Ni<sub>2</sub>Co<sub>5</sub>Mn (P4/mmm, tetragonal); EV93; electronic density of states near the Fermi level (within about 0.4 eV) 1.023 states/eV per atom; spin polarization ratio near the Fermi energy -56.02 %; maximum local spin moment 3.267 μB